| Formula | Space group | Case | Method | Result |
|---|---|---|---|---|
| BaSr2Br5Cl | Pm, No. 6 | - | hybrid DFT (HSE06) | magnetic moment per atom 0.0 μB/atom |
| Zr4HCl4 | R3m, No. 160 | - | r2SCAN+rVV10 | volume per atom 20 A^3/atom |
| Hg3V2O8 | P-1, No. 2 | - | r2SCAN+rVV10 | mass density 7.83 g/cm3; atomisation energy per atom 4.26 eV/atom |
| La2PdSn4 | Amm2, No. 38 | - | DFT (r2SCAN) | electron-phonon resistivity at 300 K 49 μΩ·cm |
| Tm3CuGeS7 | P63 | no spin | DFT (r2SCAN) | elastic shear modulus 34.9 GPa; modulus of elasticity 89.5 GPa |
| 2H-SnS2 | P-3m1, No. 164 | temperature: 600, doping: 20 | DFT (r2SCAN) | n-type power factor along the best axis relative to the polycrystalline average 1.41 |
| TaH2 | P-3m1 | - | DFT (r2SCAN) | highest zone-centre vibrational wavenumber excluding the longitudinal-optical (LO) shift 1521 cm^-1; minimum optical vibrational frequency 124 cm^-1; vibrational frequency of H with all other atoms fixed 1245 cm^-1 |
| YScAs2 | P4/mmm | - | DFT-PBEsol | square-wire resistivity ρ (w = 8 nm, T = 300 K) 55.1 μΩ·cm |